Computed values

PBEsol on HSE06 geometries gives the B–Ti complex (B_Si–Ti_Hf) in hafnon (HfSiO₄) (charge 0, spin 1/2, about Cs symmetry, nucleus: Ti with 8 O at 1.98 to 2.28 Å, part of the defect, 2.03 Å from the atom with the most spin) (remark: transition-metal guests' couplings missed their lab check; a lower, rearranged state exists; the orbital term is left out, and may be large) an axial ⁴⁷Ti hyperfine coupling b (A∥ = a + 2b) of 0.21 MHz.
r2SCAN on HSE06 geometries predicts that the Ti–Zr complex (Ti_Hf–Zr_Hf) in HfO₂ (Pca2₁) (charge -2, spin 1, about C1 symmetry, nucleus: Ti with 7 O at 2.15 to 2.40 Å, part of the defect and with the most spin) (remark: transition-metal guests' couplings missed their lab check; the electron may be partly the host's own; the orbital term is left out, and may be large; in a test radical the isotropic part was over 25% off the all-electron value) has an axial ⁴⁷Ti hyperfine coupling b (A∥ = a + 2b) of -1.66 MHz.
DD-PBE0 on HSE06 geometries predicts that the F–F complex (F_O–F_O) in rutile TiO₂ (charge +1, spin 1/2, about C1 symmetry, nucleus: Ti with 6 O at 2.01 to 2.04 Å, with the most spin) (remark: hardly checked against measurements for such a metal; this charge is never the stable one; the orbital term is left out, and may be large) has an axial ⁴⁷Ti hyperfine coupling b (A∥ = a + 2b) of 10.4 MHz.
DD-PBE0 on HSE06 geometries predicts that the Na–Ti complex (Na_Mg–Ti_Mg) in B1 MgO (charge 0, spin 1/2, about Cs symmetry, nucleus: Ti with 6 O at 1.98 to 2.12 Å, part of the defect and with the most spin) (remark: transition-metal guests' couplings missed their lab check; the orbital term is left out, and may be large) has an axial ⁴⁷Ti hyperfine coupling b (A∥ = a + 2b) of 17.9 MHz.
DD-PBE0 on HSE06 geometries predicts that C on Si's site next to Ti on Si's site in beta-Si3N4 (P63/m) (charge -3, spin 1/2, about C1 symmetry, nucleus: Ti with 4 N at 1.91 to 2.07 Å, part of the defect and with the most spin) (remark: transition-metal guests' couplings missed their lab check; the orbital term is left out, and may be large) has an axial ⁴⁷Ti hyperfine coupling b (A∥ = a + 2b) of 15.6 MHz.
DD-PBE0 on HSE06 geometries gives the Hf–Ti complex (Hf_Al–Ti_Al) in wurtzite AlN (charge +1, spin 1/2, about Cs symmetry, nucleus: Ti with 4 N at 1.94 to 2.08 Å, part of the defect and with the most spin) (remark: transition-metal guests' couplings missed their lab check; the orbital term is left out, and may be large) an axial ⁴⁷Ti hyperfine coupling b (A∥ = a + 2b) of 14.5 MHz.
DFT-HSE06 gives W on Ti's site in tetragonal SrTiO3 (I4/mcm) (charge +1, spin 1/2, about C1 symmetry, nucleus: Ti with 6 O at 1.88 to 2.02 Å, 3.92 Å from the atom with the most spin) (remark: hardly checked against measurements for such a metal; some of the distortion may be the host's own; the orbital term is left out, and may be large) an axial ⁴⁷Ti hyperfine coupling b (A∥ = a + 2b) of 1.40 MHz.
DFT-HSE06 gives Hf on Zr's site next to Ti on Zr's site in monoclinic ZrO2 (P21/c) (charge -2, spin 1, about C1 symmetry, nucleus: Ti with 7 O at 2.15 to 2.34 Å, part of the defect and with the most spin) (remark: transition-metal guests' couplings missed their lab check; the orbital term is left out, and may be large) an axial ⁴⁷Ti hyperfine coupling b (A∥ = a + 2b) of -2.89 MHz.